{"formula": "bare Co(0001) surface", "case": "surface Co atom (bonded to 9 Co, and to O of the adsorbate; 0.1 Å above the adsorbate-free surface's top heavy atom; one of 4 alike) beside reacted H2O2 (split into 2 × OH (on Co)), coverage 1.19 per nm²", "xc": "r2SCAN+rVV10", "remark": "other products may be lower", "shortest bond length Co-Co [Å]": 2.38, "longest bond length Co-Co [Å]": 2.63, "bond length Co-O (to the adsorbate) [Å]": 1.98}